Simulation summary

formula & space group & case & method & remark & formation energy with the Fermi level at midgap [eV] \\
\hline
NaErO$_2$ & C2/c & Tm incorporated on the Na sublattice, Wyckoff position 4e (0, 0.82, 0.25), at the chemical potential limit most favorable to the defect & r2SCAN with HSE06 band edges & further charges may be stable & -1.05 \\
ordered AlSb$_{0.5}$As$_{0.5}$ & P$\bar{4}$m2 & As-on-Al antisite, under the most favorable growth conditions for the defect & r2SCAN+rVV10 with HSE06 band edges & - & 2.25 \\